Simulation summary

Calculations on the (0 0 1) surface of BaMoS4 (I41/a) (thickness t = 4.1 Å) with PET-OMat-S (machine-learned potential) yield a surface energy per unit area of 0.13 J/m^2.
With DFT-PBE, we obtain for the (1 1 0) surface of thortveitite-type scandium disilicate (thickness t = 5.1 Å) an ionization energy of 6.91 eV.
Calculations on the (10-10) surface of NbMnGe (P-62m) (5.5 Å film) with DFT (LDA) yield a vacuum work function of 4.41 eV.
With DFT-PBE, we obtain for Ga2NP (P3m1) a lattice parameter a of 3.554 Å and a lattice parameter c of 5.902 Å.
Calculations on Sc2GaAl3N6 (C2/m) with DFT-PBEsol yield an average ε∞ of 7.533.
Calculations on Sn2S2SeTe (P3m1) with PBE+D3(BJ) yield a lattice parameter a of 3.794 Å and a lattice parameter c of 12.14 Å.
Calculations on a neutral S-on-Se antisite in a sheet of GeSSe (36-atom cell, from the pure elements) with SCAN (remark: doubtful: it includes the strain energy of another functional's geometry) yield a formation energy E_f of -0.31 eV.
With PBE+D3(BJ), we obtain for the (0 0 1) surface of stranskiite (CuZn2As2O8) (thickness t = 12.6 Å) a theoretical band gap of 2.12 eV.
Calculations on a Cr-for-Ni substitution (CrNi) in nickel carbonate (NiCO3) (R-3c) (on 1 of 8 sublattice sites) with DFT (r2SCAN) yield a lattice parameter a of 4.612 Å, a lattice parameter c of 14.70 Å, a mean dopant-site bond length (CN = 6) of 2.077 Å and a relative variation of the volume per atom of 1.224 %.
With PBE+D3, we obtain for GeSi2C2Sn (P3m1) a formation energy of 0.46 eV per atom.
With hybrid DFT (HSE06), we obtain for an Al-for-Si substitution (AlSi) in Ge3Si3N8 (R3) (on 1 of 6 sublattice sites) a theoretical largest energy gap near the Fermi level of 3.908 eV, a theoretical E_gap (HOMO-LUMO) of 0.000 eV, a total magnetic moment per cell of 0.999 μ_B and a max. atomic spin moment ms of 0.158 μ_B.
Calculations on Sr2AuC (Cmcm) with DFT-PBE (remark: doubtful: it includes the strain energy of another functional's geometry) yield a formation energy of 0.18 eV per atom.
Calculations on a (11-20) thin film of hafnium diboride (HfB2) (with a thickness of about 8 Å) with DFT-PBEsol yield a theoretical band gap of 0.00 eV.
With DFT (LDA), we obtain for the (1 0 0) surface of CaNi2As2 (I4/mmm) (thickness t = 4.1 Å) a vacuum work function of 4.12 eV.
Calculations on a C-for-B substitution (CB) in orthorhombic osmium diboride (on 1 of 16 sublattice sites) with DFT-PBE yield a lattice parameter a of 2.881 Å, a b-axis lattice constant of 4.682 Å, a lattice parameter c of 4.108 Å, a mean dopant-site bond length (CN = 3) of 1.812 Å and a relative variation of the volume per atom of -0.375 %.
Calculations on a sheet of Mo3ReS8 (Cm) (1 layer) with PBE+D3(BJ) yield a vacuum work function of 4.39 eV.
With DFT (LDA), we obtain for the (1 0 0) surface of LiC (Immm) (thickness t = 9.1 Å) (remark: doubtful: it includes the strain energy of another functional's geometry) a surface energy per unit area of 0.61 J/m^2.
Calculations on a sheet of CoI2 (P-3m1) (2 layers) with DFT (LDA) yield a density of states within about 0.2 eV of the Fermi energy of 1.494 states/eV per atom, a spin polarization P close to the Fermi level of 32.56 % and a max. atomic spin moment ms of 1.110 μ_B.
With DFT-PBE, we obtain for In3PAsSb (Imm2) (remark: doubtful: it includes the strain energy of another functional's geometry) a formation energy of -0.17 eV per atom.
With MACE-MPA-0 (machine-learned potential), we obtain for the (0 1 0) surface of Mg4ZnO5 (Immm) (thickness t = 6.3 Å) a surface energy per unit area of 0.78 J/m^2.
With DFT (r2SCAN), we obtain for the (0001) surface of C40 NbSi2 (P6222) (11.0 Å film) a vacuum work function of 4.06 eV. Experiment gives NbSi2 (P6222) a work function of 4.18 eV (298 K).
Calculations on potassium yttrium tetrafluoride (KYF4) (R-3m) with DFT-PBE yield a theoretical band gap of 7.13 eV.
With PET-OMat-S+D3(BJ) (machine-learned potential), we obtain for a neutral As-site vacancy (VAs) (site 4 of 4) in Ga5AlAs6 (R3) (24-atom supercell, referenced to the pure elements) a formation energy E_f of 3.07 eV.
With DFT-PBEsol, we obtain for a neutral K interstitial (K_{i}) in K4Br3Cl (Im-3m) (32-atom supercell, referenced to the pure elements) a formation energy E_f of 2.72 eV.